First-principles data

compound; case; method; remark; intensity-weighted mean harmonic frequency [1/cm]
pristine (0001) facet of alpha-Al₂O₃; "band of the antisymmetric C-H stretch of CH3 bonded to N (the lower in wavenumber of 2 such; 2 modes per cell) at the reacting site after the step SiMe2(NMe2)2 → SiMe2(NMe2)* + NMe2*, simulation cell of 1.4 nm²"; rev-vdW-DF2; "such values missed their lab check in r2SCAN+rVV10; other bonds also changed, which the equation doesn't show; the product may have lower forms"; 2990